Computed values

| Crystal | Symmetry | Case | Functional | Remark | Result | measured |
|---|---|---|---|---|---|---|
| indium gallium aluminum nitride (In₂GaAl₃N₆) | R3, #146 | neutral nitrogen vacancy (V_{N}) (site 1 of 4), simulation box of 48 atoms | DFT-HSE06 | - | calculated widest gap near the Fermi level 3.009 eV; calculated gap between filled and empty levels 0.000 eV | - |
| Ba₂PdPH | P2₁/m, #11 | (010) surface, 8.8-Å-thick slab | DFT-HSE06 | - | calculated band gap 1.57 eV | - |
| Y-Pd-Cu compound Y₄Pd₃Cu | Pmm2, #25 | scandium dopant on an yttrium site (Sc_{Y}) (next to 7 Pd), 1-in-16 replacement | DFT-PBEsol | - | density of states within about 0.4 eV of the Fermi level 0.680 states/eV per atom | - |
| zinc chromium selenide (ZnCr₂Se₄) | Fd3̄m, #227 | - | DFT (LDA) | - | largest spin moment on one atom 2.862 μB | ordered moment = 3 μB (for Cr, 4.2 K) |
| AlGaSbAs | Cmmm, #65 | - | DFT (LDA) | doubtful: it includes the strain energy of another functional's geometry | formation energy -0.15 eV/atom | - |
| La-Rh-Ga compound La₂Rh₂Ga | Cmce, #64 | (110) surface, 5.1-Å-thick slab | DFT-PBEsol | - | work function 3.24 eV | - |
| Sc2AuAg3 | P4mm | W substituting for Sc (next to 9 Ag and 1 Au), 1 in 8 | DFT-r2SCAN | - | lattice constant a 3.512 Å; lattice constant c 8.831 Å; mean distance from the doped site to its 10 nearest neighbours 2.854 Å; change in volume per atom -1.782 % | - |
| In₂Ga₄PAs₅ | Cm, #8 | neutral arsenic vacancy (V_{As}) (site 5 of 5), simulation box of 36 atoms | DFT-HSE06 | doubtful | net spin moment of the cell 0.500 μB; largest spin moment on one atom 0.052 μB | - |
| mercury zinc selenide (HgZn₃Se₄) | P3m1, #156 | neutral zinc vacancy (V_{Zn}) (site 2 of 3), simulation box of 32 atoms | DFT-r2SCAN | - | mean outward shift of the defect site's first shell of neighbours -0.080 Å; largest shift of a host atom 0.132 Å | - |
| Ag-Al compound Ag₅Al | - | slab cut parallel to the (112̄0) plane, approx. thickness: 9 Å, orientation: {110} (parent cubic basis), substitution: Pd for outermost Ag | DFT-HSE06 | - | calculated band gap 0.00 eV | - |
| calcium manganese rhodium phosphide (CaMnRhP₂) | I4̄m2, #119 | - | DFT-r2SCAN | - | density of states within about 0.4 eV of the Fermi level 0.438 states/eV per atom | - |
| In₅N₃P₂ | R3m, #160 | neutral phosphorus vacancy (V_{P}) (site 1 of 2), 30-atom supercell, elemental reference states | DFT-HSE06 | doubtful: it includes the strain energy of another functional's geometry | formation energy 0.75 eV | - |